Q: What does SevenNet-l3i5+D3(BJ) (machine-learned potential) give for HfSSe (#11) (+0.8% uniaxial strain parallel to [001])?
A: The cell volume per atom is 23.2 A^3/atom.